We ran detailed balance with unit sticking on optB88-vdW//rev-vdW-DF2 on ring fragment cyclo[CH(SiCl3)CHCHCHCH] adsorbed on the Si-terminated NiSi2(111) facet (remark: the same calculation in rev-vdW-DF2 missed its lab check on binding energies) and found that its log10(k_d/s⁻¹) for desorption at 200 °C is 3.0, its log10(k_d/s⁻¹) for desorption at 300 °C is 5.8 and its log10(k_d/s⁻¹) for desorption at 400 °C is 7.7.

We ran detailed balance with unit sticking on optB88-vdW//rev-vdW-DF2 on the cyclic adsorbate cyclo[CH(CH2CH3)CH2CH2CH2CH2CH2] on a Mo(321) slab (remark: the same calculation in rev-vdW-DF2 missed its lab check on binding energies) and found that its log10(k_d/s⁻¹) for desorption at 200 °C is 6.5, its log10(k_d/s⁻¹) for desorption at 300 °C is 8.3 and its log10(k_d/s⁻¹) for desorption at 400 °C is 9.6.

We ran detailed balance with unit sticking on rev-vdW-DF2 on Rh(hfac)(CO)2 adsorbed on Rh(111) (hfac: hexafluoroacetylacetonate) (remark: this method missed its lab check on binding energies) and found that its log10(k_d/s⁻¹) for desorption at 200 °C is -16.6, its log10(k_d/s⁻¹) for desorption at 300 °C is -10.3 and its log10(k_d/s⁻¹) for desorption at 400 °C is -5.9.

When CoI2 adsorbed on the Co(0001) surface is calculated with detailed balance with unit sticking on optB88-vdW//rev-vdW-DF2 (remark: the same calculation in rev-vdW-DF2 missed its lab check on binding energies), the log10(k_d/s⁻¹) for desorption at 200 °C is -25.3, the log10(k_d/s⁻¹) for desorption at 300 °C is -17.9 and the log10(k_d/s⁻¹) for desorption at 400 °C is -12.7.

We ran detailed balance with unit sticking on r2SCAN+rVV10//rev-vdW-DF2 on TiI4(ads) on Ti5Si3(0001) with Si/Ti termination (remark: the same calculation in rev-vdW-DF2 missed its lab check on binding energies; run without spin, with rev-vdW-DF2's change with spin added; the program warned about an electronic state; some starts fell apart, so it may be short-lived) and found that its log10(k_d/s⁻¹) for desorption at 200 °C is -21.4, its log10(k_d/s⁻¹) for desorption at 300 °C is -14.7 and its log10(k_d/s⁻¹) for desorption at 400 °C is -10.0.

We ran detailed balance with unit sticking on RPBE//rev-vdW-DF2 on AlBr3 adsorbed on Al-terminated γ-TiAl(110) (remark: the same calculation in rev-vdW-DF2 missed its lab check on binding energies) and found that its log10(k_d/s⁻¹) for desorption at 200 °C is 4.2, its log10(k_d/s⁻¹) for desorption at 300 °C is 6.3 and its log10(k_d/s⁻¹) for desorption at 400 °C is 7.8.

We ran detailed balance with unit sticking on r2SCAN+rVV10//rev-vdW-DF2 on SiH3N(C(CH3)(NCH(CH3)2))(CH(CH3)2) adsorbed on Co/Si-terminated CoSi2(110) (remark: the same calculation in rev-vdW-DF2 missed its lab check on binding energies; some starts fell apart, so it may be short-lived) and found that its log10(k_d/s⁻¹) for desorption at 200 °C is 10.1, its log10(k_d/s⁻¹) for desorption at 300 °C is 11.5 and its log10(k_d/s⁻¹) for desorption at 400 °C is 12.4.

We ran detailed balance with unit sticking on RPBE//rev-vdW-DF2 on O2/NiSi(010) (Ni/Si-terminated, axis convention b < a < c) (remark: the same calculation in rev-vdW-DF2 missed its lab check on binding energies; some starts fell apart, so it may be short-lived) and found that its log10(k_d/s⁻¹) for desorption at 200 °C is -10.4, its log10(k_d/s⁻¹) for desorption at 300 °C is -5.7 and its log10(k_d/s⁻¹) for desorption at 400 °C is -2.5.

When NHNH adsorbed on Pt(111) is calculated with detailed balance with unit sticking on RPBE//rev-vdW-DF2 (remark: the same calculation in rev-vdW-DF2 missed its lab check on binding energies), the log10(k_d/s⁻¹) for desorption at 200 °C is 11.5, the log10(k_d/s⁻¹) for desorption at 300 °C is 12.5 and the log10(k_d/s⁻¹) for desorption at 400 °C is 13.2.

When the O2 adsorbate on a Sc/Si-terminated ScSi(010) slab (bulk axes c < a < b) is calculated with detailed balance with unit sticking on RPBE//rev-vdW-DF2 (remark: the same calculation in rev-vdW-DF2 missed its lab check on binding energies; the program warned about an electronic state), the log10(k_d/s⁻¹) for desorption at 200 °C is -19.8, the log10(k_d/s⁻¹) for desorption at 300 °C is -13.5 and the log10(k_d/s⁻¹) for desorption at 400 °C is -9.1.

When CO2 adsorbed on the Ru(10-15) surface is calculated with detailed balance with unit sticking on optB88-vdW//rev-vdW-DF2 (remark: the same calculation in rev-vdW-DF2 missed its lab check on binding energies), the log10(k_d/s⁻¹) for desorption at 200 °C is 4.4, the log10(k_d/s⁻¹) for desorption at 300 °C is 6.5 and the log10(k_d/s⁻¹) for desorption at 400 °C is 7.9.

When SiI3N(CH3)2(ads) on TiSi2(021) (C49 structure, Si termination, a < c < b) is calculated with detailed balance with unit sticking on r2SCAN+rVV10//rev-vdW-DF2 (remark: the same calculation in rev-vdW-DF2 missed its lab check on binding energies; some starts fell apart, so it may be short-lived), the log10(k_d/s⁻¹) for desorption at 200 °C is 10.9, the log10(k_d/s⁻¹) for desorption at 300 °C is 12.2 and the log10(k_d/s⁻¹) for desorption at 400 °C is 13.1.

When Al(N(CH3)2)I2* on Al/Sc-terminated Al3Sc(111) is calculated with detailed balance with unit sticking on r2SCAN+rVV10//rev-vdW-DF2 (remark: the same calculation in rev-vdW-DF2 missed its lab check on binding energies), the log10(k_d/s⁻¹) for desorption at 200 °C is -7.0, the log10(k_d/s⁻¹) for desorption at 300 °C is -2.7 and the log10(k_d/s⁻¹) for desorption at 400 °C is 0.3.

When surface-bound TaBr4 on silicon-terminated TaSi2(10-12) is calculated with detailed balance with unit sticking on RPBE//rev-vdW-DF2 (remark: the same calculation in rev-vdW-DF2 missed its lab check on binding energies), the log10(k_d/s⁻¹) for desorption at 200 °C is 4.3, the log10(k_d/s⁻¹) for desorption at 300 °C is 6.7 and the log10(k_d/s⁻¹) for desorption at 400 °C is 8.3.

We ran detailed balance with unit sticking on optB88-vdW//rev-vdW-DF2 on Mo(CO)6 adsorbed on Si-terminated hexagonal MoSi2(10-11) (remark: the same calculation in rev-vdW-DF2 missed its lab check on binding energies) and found that its log10(k_d/s⁻¹) for desorption at 200 °C is 11.2, its log10(k_d/s⁻¹) for desorption at 300 °C is 12.0 and its log10(k_d/s⁻¹) for desorption at 400 °C is 12.6.

We ran detailed balance with unit sticking on rev-vdW-DF2 on Al(Me-AMD)(C2H5)2 adsorbed on Al/Ir-terminated IrAl(110) (Me-amd: N,N'-dimethylacetamidinate) (remark: this method missed its lab check on binding energies) and found that its log10(k_d/s⁻¹) for desorption at 200 °C is 0.2, its log10(k_d/s⁻¹) for desorption at 300 °C is 4.0 and its log10(k_d/s⁻¹) for desorption at 400 °C is 6.6.